Simulation summary

3R-ZrCl2 by optB88-vdW//rev-vdW-DF2 (remark: not checked against measurements) => E_f -1.9 eV atom⁻¹; vs experiment: ZrCl2 (phase not stated): formation enthalpy -124.3 kcal/mol (298 K)
the aqueous cleavage of the Ge-Ge bond of GeH3-GeH3 (a cluster model of germanium) by OH⁻, 3 further explicit waters, etchant at 1 mol/L, direct path with no adduct by LC-ωPBE-D3(BJ)/SMD//B3LYP-D4 (remark: this method missed its lab check) => G_rel of the reactant complex (RC) at 25 °C, with the infinitely separated reactants set to zero 32.7 kJ/mol, Gibbs energy of activation Δ‡G at 25 °C for step 1 (germanium–oxygen bond formation, germanium–germanium bond cleavage and hydrogen transfer) referenced to the separated reactants 109.1 kJ/mol, Gibbs energy with respect to the infinitely separated reactants of the intermediate with the bond cleaved and a new group attached to the centre at 25 °C 98.5 kJ/mol, Gibbs energy ΔG of transition state 2 (transfer of hydrogen) relative to the infinitely separated reactants at 25 °C 114.1 kJ/mol, product-complex free energy at 25 °C, referenced to the free reactants 35.8 kJ/mol
SnF4(001), reaction Sn(PMe3)* + 4 F* → Sn vacancy + SnF4(PMe3)(g) at a top Sn atom (originally bonded to 6 F), 1.65 nm² cell by RPBE//r2SCAN+rVV10 (remark: not checked against measurements; a state may be metastable) => energy cost of releasing the etch product from the surface into the gas phase 2.08 eV
chlorinated monoclinic HfO2(-111), with 9.2 Cl per nm², reaction Hf* + 4 Cl* + 4 CH4(g) → Hf vacancy + Hf(CH3)4(g) + 4 HCl(g) at a top Hf atom (originally bonded to 4 O and 3 Cl), 1.31 nm² cell by ωB97M-V//r2SCAN+rVV10 (remark: r2SCAN+rVV10 missed its lab check on which materials etch; includes the strain of a crowded layer; may include a rearrangement of the surface) => overall reaction energy per atom removed 10.60 eV
interstitial H in amorphous In-Ga-Zn oxide (In:Ga:Zn = 1:2:1) by DFT (r2SCAN) (remark: a learned potential made the glass; the activation energy is too high, to judge by measurements) => standard deviation over samples of the long-range migration barrier from the deepest site, charge +1 0.18 eV
free pair of neutral niobium and silver atoms, lowest electronic state found, positive if the Ag end is positive by scalar-relativistic r2SCAN => μ(R = 0.3 Å) -0.66 D, μ(R = 0.35 Å) -2.90 D, μ(R = 0.4 Å) -0.82 D, μ(R = 0.45 Å) -1.46 D, μ(R = 0.5 Å) -2.36 D, μ(R = 0.6 Å) -4.59 D
gas-phase reaction HBr → Br + H by RPBE//PBE0-D3(BJ) (remark: not checked against measurements) => ΔH_rxn at 298 K 346.8 kJ/mol
Al3Nb in I4/mmm, #139, V_Al defect, D022 structure by RPBE + transition-state theory with r2SCAN vibrations (remark: the same calculation in r2SCAN missed its lab check on diffusion in compounds) => lg D of the migrating defect in the [001] direction (c axis), D in cm² s⁻¹, 300 °C -11.5
C in Fd-3m, #227, F_i defect, neutral, 1 unpaired electron by HSE06 (partly with r2SCAN force constants) + T-matrix and Boltzmann transport (remark: the same calculation in r2SCAN missed its lab check; leaves out scattering by the defect's spin or reorientation; from a small supercell, whose images affect the defect strongly; rough, as an atom is too loosely held to be harmonic) => kL (300 K, defect conc. 1e17 cm⁻³) 2600 W/m·K, phonon thermal conductivity at room temperature and a defect density of 1 × 10¹⁸ cm⁻³ 2470 W/m·K, κ_lat(300 K) at a defect concentration of 1×10¹⁹ cm⁻³ 1970 W/m·K, phonon thermal conductivity at room temperature and a defect density of 1 × 10²⁰ cm⁻³ 900 W/m·K, lattice thermal conductivity at room temperature for a defect concentration of 1 × 10²¹ cm⁻³ 222 W/m·K
aqueous cleavage of the Ti-N bond of Ti(OH)3-NHTi(OH)3 (a cluster model of the oxidised surface of a nitride of Ti) by oxalic acid, 3 further explicit waters, etchant at 1 mol/L, a path on which the metal first binds the new group by ωB97M-V/SMD//B3LYP-D4 (remark: this method missed its lab check; no saddle was found, so a constrained structure stands in for it; includes the metal's uptake of water; the metal may hold too few waters; forms with a further bridge, which can be much lower, were left out) => Gibbs free energy of TS3 (Ti-N bond cleavage) relative to the separated reactants at 25 °C -18.9 kJ/mol
Si, N_i defect, charge -1, C2 symmetry, local vibrational mode: the highest of 2, an asymmetric Si-N-Si stretch by DFT (r2SCAN) => fractional contribution of the defect's nitrogen atom to the kinetic energy of the mode 0.80, fraction of the mode's kinetic energy on a Si atom 1.64 Å from the defect's N atom (larger fraction of 2 such atoms) 0.10, squared amplitude of the normalised mass-weighted eigenvector on a Si atom 1.64 Å from the defect N, smaller of 2 such values 0.10, angular deviation from ⟨111⟩ of the motion of the nitrogen atom in the defect 1 degrees
amorphous In-Ga-Zn-O (In:Ga:Zn = 5:1:6), In atom (bonded to 6 O; to 5 O without the defect; 3.56 Å from the defect) at an O vacancy holding one H (charge -1; as H on metal; the missing O was bonded to 3 In; nearest metals In at 1.9 Å, In at 2.2 Å, In at 2.4 Å, In at 2.5 Å and Ga at 3.6 Å) by LAK on r2SCAN geometries (remark: such values missed their lab check, which had only other elements; a learned potential made the glass; it may ionize in a larger cell; metals trap two of the electrons, and in HSE06 such forms are almost never as stable as charge +1; includes a lasting rearrangement of the glass) => ¹¹⁵In nuclear quadrupole coupling constant (C_Q) -123 MHz
removal of one neutral chlorine atom from InCl3(CO)⁺ in vacuum to leave InCl2(CO)⁺ by ωB97M-V//ωB97X-D3(BJ) (remark: not checked against measurements) => energy of dissociation at 0 K 0.83 eV
MoO(OH)Cl2(ads) on hex. MoSi2(10-11) (Si-term.) by rev-vdW-DF2 (remark: some starts fell apart, so it may be short-lived) => d(Mo_ads–Si_surf), shortest 2.45 Å, shortest Mo(adsorbate)–Mo(surface) bond length 2.86 Å, d(Cl_ads–Si_surf), shortest 2.51 Å, d(O_ads–Si_surf), shortest 1.73 Å, d(O_ads–Mo_surf), shortest 2.15 Å, longest intra-adsorbate Mo-Cl bond length 2.45 Å
CaPt2Ge2 in P4/nmm by RPBE (remark: not checked against measurements; the lattice has imaginary phonons at 295 K in one or more functionals) => SF, summed over both spins 22.6 Å⁻², average Fermi velocity 6.06 ×10⁵ m/s, DOS at EF 0.473 states/(eV atom)
gas-phase ion-pair formation e⁻ + GeH3(OSiMe3) → GeH3⁻ + OSiMe3⁺ (rearranged) + e⁻ by B2GP-PLYP-D3(BJ)//ωB97X-D3(BJ) (remark: not checked against measurements) => thermochemical threshold Eth(0 K) 8.92 eV